Simulation summary

According to SevenNet-l3i5 (machine-learned potential), Ta3Co3Ge2Si (P-6) has an elastic stiffness c44 of 78.02 GPa, a VRH Poisson's ratio of 0.370, a polycrystalline longitudinal sound velocity of 4.678 km/s, an aggregate shear-wave velocity VS of 2.127 km/s and a Debye temperature ΘD from the average sound velocity of 296.3 K.
According to PET-OMat-S (machine-learned potential), TaGe2Sb (R3m) (remark: doubtful: it relaxed to a cell whose proportions differ from the given one's by over 8%) has an elastic stiffness c44 of 31.54 GPa, a VRH Poisson's ratio of 0.343, a polycrystalline longitudinal sound velocity of 3.245 km/s, an aggregate shear-wave velocity VS of 1.588 km/s and a Debye temperature ΘD from the average sound velocity of 191.8 K.
At the SevenNet-l3i5 (machine-learned potential) level, Sr2H2ClBr (P4mm) shows an elastic stiffness c44 of 20.60 GPa.
At the PET-OMAD-S (machine-learned potential) level, CdCu3S2Se2 (P3m1) shows an elastic stiffness c44 of 11.12 GPa.
At the MACE-MPA-0 (machine-learned potential) level, RuCoNi (I4mm) shows an elastic stiffness c44 of 148.6 GPa, a VRH Poisson's ratio of 0.274, a polycrystalline longitudinal sound velocity of 6.209 km/s, an aggregate shear-wave velocity VS of 3.464 km/s and a Debye temperature ΘD from the average sound velocity of 501.3 K.
At the MACE-MPA-0 (machine-learned potential) level, LaBiIn2O6 (P-3m1) shows an elastic stiffness c44 of 57.46 GPa, a VRH Poisson's ratio of 0.340, a polycrystalline longitudinal sound velocity of 5.149 km/s, an aggregate shear-wave velocity VS of 2.535 km/s and a Debye temperature ΘD from the average sound velocity of 337.2 K.
At the PET-MAD-S 1.6 (machine-learned potential) level, Hf4ZrCN4 (R3m) shows an elastic stiffness c44 of 176.9 GPa, a VRH Poisson's ratio of 0.235, a polycrystalline longitudinal sound velocity of 5.804 km/s, an aggregate shear-wave velocity VS of 3.418 km/s and a Debye temperature ΘD from the average sound velocity of 493.6 K.
At the SevenNet-0 (machine-learned potential) level, KBiHf2O6 (P4/mmm) shows an elastic stiffness c44 of 63.81 GPa, a VRH Poisson's ratio of 0.296, a polycrystalline longitudinal sound velocity of 5.702 km/s, an aggregate shear-wave velocity VS of 3.070 km/s and a Debye temperature ΘD from the average sound velocity of 423.0 K.
As measured, Tc (A3, P63/mmc) has a Debye temperature of 411 K. As measured, Tc (hcp, P63/mmc) has a Poisson's ratio of 0.31, a longitudinal speed of sound of 6220 m/s (polycrystal, 298 K) and a transverse speed of sound of 3270 m/s, or 3.27 km/s (polycrystal, 298 K). At the PW91 level, technetium (Fm-3m) shows an elastic stiffness c44 of 171.1 GPa, a VRH Poisson's ratio of 0.296, a polycrystalline longitudinal sound velocity of 6.542 km/s, an aggregate shear-wave velocity VS of 3.519 km/s and a Debye temperature ΘD from the average sound velocity of 479.4 K.
According to GFN1-xTB (tight binding), SnC7 (P-43m) has an elastic stiffness c44 of 232.8 GPa, a VRH Poisson's ratio of 0.280, a Vickers hardness HV from an empirical formula of 27.84 GPa, a polycrystalline longitudinal sound velocity of 10.37 km/s, an aggregate shear-wave velocity VS of 5.733 km/s and a Debye temperature ΘD from the average sound velocity of 971.3 K.
At the MACE-MPA-0 (machine-learned potential) level, IrCo2Ni (P4/mmm) shows an elastic stiffness c44 of 155.2 GPa, a VRH Poisson's ratio of 0.265, a polycrystalline longitudinal sound velocity of 5.623 km/s, an aggregate shear-wave velocity VS of 3.180 km/s and a Debye temperature ΘD from the average sound velocity of 458.9 K.
According to DFT-LDA, Ga3As2Sb (P3m1) has an elastic stiffness c44 of 35.64 GPa, a VRH Poisson's ratio of 0.254, a Vickers hardness HV from an empirical formula of 5.828 GPa, a polycrystalline longitudinal sound velocity of 4.604 km/s, an aggregate shear-wave velocity VS of 2.643 km/s and a Debye temperature ΘD from the average sound velocity of 302.6 K.
According to MACE-MPA-0 (machine-learned potential), CsPd2O3 (R-3m) has an elastic stiffness c44 of 11.85 GPa, a VRH Poisson's ratio of 0.338, a polycrystalline longitudinal sound velocity of 3.698 km/s, an aggregate shear-wave velocity VS of 1.829 km/s and a Debye temperature ΘD from the average sound velocity of 227.3 K.
According to MACE-MPA-0 (machine-learned potential), Hf2Ta3V2C7 (R3m) has an elastic stiffness c44 of 225.9 GPa.
At the EAM (force field) level, FePtNi6 (P4/mmm) shows an elastic stiffness c44 of 116.4 GPa.
At the PET-OMat-S+D3(BJ) (machine-learned potential) level, WSSe (P-3m1) shows an elastic stiffness c44 of 14.12 GPa and a VRH Poisson's ratio of 0.239.
Experiment gives W (Im-3m) a C44 of 152 GPa (cubic, single crystal), a Poisson's ratio of 0.29 (bcc), a longitudinal speed of sound of 5410 m/s (polycrystal, drawn), a transverse speed of sound of 2870 m/s, or 2.87 km/s (bcc) and a Debye temperature of 310 K (bcc, 298 K). At the rSCAN level, bcc tungsten shows an elastic stiffness c44 of 143.1 GPa, a VRH Poisson's ratio of 0.294, a polycrystalline longitudinal sound velocity of 5.260 km/s, an aggregate shear-wave velocity VS of 2.840 km/s and a Debye temperature ΘD from the average sound velocity of 376.8 K.
At the PET-OMAD-S (machine-learned potential) level, YScGaN3 (P3m1) shows an elastic stiffness c44 of 71.79 GPa.
According to PET-MAD-S 1.6 (machine-learned potential), Cs2LiGaI6 (P4/mmm) has an elastic stiffness c44 of 6.14 GPa.
When Au (Fm-3m) is measured, the C44 is 42 GPa (fcc, 298 K), the Poisson's ratio is 0.42 (fcc, as drawn), the longitudinal speed of sound is 3240 m/s (293 K, hard-drawn), the transverse speed of sound is 1200 m/s (293 K, hard drawn) and the Debye temperature is 165 K (fcc). At the DFT (PBE) level, face-centered cubic gold shows an elastic stiffness c44 of 36.94 GPa, a VRH Poisson's ratio of 0.422, a polycrystalline longitudinal sound velocity of 2.982 km/s, an aggregate shear-wave velocity VS of 1.094 km/s and a Debye temperature ΘD from the average sound velocity of 140.3 K.
At the SevenNet-0 (machine-learned potential) level, PdFe (P-6m2) shows an elastic stiffness c44 of 44.77 GPa, a VRH Poisson's ratio of 0.337, a polycrystalline longitudinal sound velocity of 4.400 km/s, an aggregate shear-wave velocity VS of 2.183 km/s and a Debye temperature ΘD from the average sound velocity of 302.4 K.
According to r2SCAN meta-GGA, Ga5AlAs5Sb (P3m1) has an elastic stiffness c44 of 35.04 GPa.
According to PET-OMat-S (machine-learned potential), HfRuN2 (P4/mmm) has an elastic stiffness c44 of 86.87 GPa and a VRH Poisson's ratio of 0.298.
At the r2SCAN meta-GGA level, ordered Zn0.5Hg0.5Se0.5Te0.5 (P3m1) (keeping the CdHgSeTe lattice) (remark: doubtful) shows an elastic stiffness c44 of 15.29 GPa, a VRH Poisson's ratio of 0.297, a polycrystalline longitudinal sound velocity of 2.742 km/s, an aggregate shear-wave velocity VS of 1.473 km/s and a Debye temperature ΘD from the average sound velocity of 153.9 K.
At the GFN1-xTB (tight binding) level, InGa6YN8 (P-42m) shows an elastic stiffness c44 of 38.96 GPa.
Experimentally, ScN (Fm-3m) has a Debye temperature of 721 K. According to PET-OMat-S+D3(BJ) (machine-learned potential), layered hexagonal scandium mononitride (hexagonal wurtzite as starting point) has an elastic stiffness c44 of 128.6 GPa, a relative energy vs. the P63/mmc polymorph of 0.00 meV atom⁻¹, a VRH Poisson's ratio of 0.303, a polycrystalline longitudinal sound velocity of 8.473 km/s, an aggregate shear-wave velocity VS of 4.506 km/s and a Debye temperature ΘD from the average sound velocity of 632.9 K.
Experiment gives HgI2 (P42/nmc) a Poisson's ratio of 0.328 (tetragonal, 293 K, Hill average of single-crystal elastic constants, ultrasonic pulse). At the MACE-MPA-0+D3(BJ) (machine-learned potential) level, α-HgI2 (P42/nmc) shows an elastic stiffness c44 of 2.86 GPa and a VRH Poisson's ratio of 0.342.
According to PET-OMat-S (machine-learned potential), LaSc2N3 (P-3m1) has an elastic stiffness c44 of 104.0 GPa.
At the PET-OMat-S (machine-learned potential) level, YGa2AlN4 (P-42m) shows an elastic stiffness c44 of 72.10 GPa.
At the MACE-MPA-0 (machine-learned potential) level, HfMoN2 (P-3m1) shows an elastic stiffness c44 of 126.9 GPa, a VRH Poisson's ratio of 0.306, a polycrystalline longitudinal sound velocity of 6.099 km/s, an aggregate shear-wave velocity VS of 3.226 km/s and a Debye temperature ΘD from the average sound velocity of 478.8 K.
According to DFT-LDA, ordered InTe0.5Se0.5 (R3m) (remark: doubtful) has an elastic stiffness c44 of 9.82 GPa and a VRH Poisson's ratio of 0.282.
At the EAM (force field) level, MoAl3 (I4/mmm) (remark: doubtful: it relaxed to a cell whose proportions differ from the given one's by over 8%) shows an elastic stiffness c44 of 25.68 GPa, a VRH Poisson's ratio of 0.336, a polycrystalline longitudinal sound velocity of 4.330 km/s, an aggregate shear-wave velocity VS of 2.154 km/s and a Debye temperature ΘD from the average sound velocity of 279.8 K.